Simulation summary

| Compound | Space group | Theory | Effective mass of electrons [mₑ] |
|---|---|---|---|
| RhAuS₂ | R3̄m | PBEsol | 0.33 |